r2SCAN+SOC gives ZrPt2Si2 (space group P4/nmm, tetragonal) (remark: doubtful: it includes the strain energy of another functional's geometry) an E_form of -0.96 eV atom⁻¹.
DFT-LDA gives the (1 0 0) facet of AuAsTe (space group C2/m, monoclinic) (thickness t = 17.7 Å) an E_vac − EF of 4.84 eV.
HSE predicts that the (1 1 0) facet of AgCuAu2Sn2 (space group Cmme, orthorhombic) (thickness t = 10.6 Å) has a DOS near EF (about ±0.2 eV) of 0.299 states/eV per atom.
r²SCAN predicts that a neutral Al vacancy (site 1 of 3) in In3Al3N2As4 (space group P3m1) (36-atom cell) has a DOS near EF (about ±0.4 eV) of 0.240 states/eV per atom.
r²SCAN gives Si substituting for P (site 5 of 5) in Ga2Al3P5 (space group Cm) (1 in 15) a unit-cell parameter a of 6.705 Å, a unit-cell parameter b of 3.872 Å, a c of 16.00 Å, a ⟨dNN⟩ (dopant site, 4-fold coordination) of 2.406 Å and a volume change per atom of 0.823 %.
PET-OMat-S (machine-learned potential) predicts that neutral La on the Au site in LaAuIn5 (space group P4/mmm, tetragonal) (28-site supercell, all Δμ = 0 relative to the elemental phases) has a formation energy of 2.14 eV.
GGA-PBEsol gives Mo-site Sb in TaMoN (space group P4/nmm, tetragonal) (1/8 substitution) an energy of substitution of 2.82 eV.
r2SCAN+SOC predicts that the (0 1 0) facet of WRhPt (space group Imm2, orthorhombic) (thickness t = 9.7 Å) (remark: doubtful: it includes the strain energy of another functional's geometry) has a surface energy γ of 3.33 J/m².
GGA-PBEsol gives neutral Te on the Sb site (site 1 of 2) in Ba8Sb5Te (space group I-4, tetragonal) (28-site supercell, all Δμ = 0 relative to the elemental phases) a formation energy of -1.88 eV.
r2SCAN+rVV10 gives S-site As (site 2 of 3) in Cd6S5Se (space group P1, triclinic) (1/15 substitution) a net μ_spin per cell of 1 μ_B and a largest local spin magnetic moment μ_spin of 0.362 μ_B.
optB88-vdW gives a neutral vacancy on the Ni sublattice in NbCoNiAl (space group F-43m, cubic) (32-site supercell, all Δμ = 0 relative to the elemental phases) (remark: doubtful: it includes the strain energy of another functional's geometry) a formation energy of 0.43 eV.
GGA-PBEsol predicts that Hf3Ta3W2C8 (space group P2/m, monoclinic) has an E_form of -0.62 eV atom⁻¹.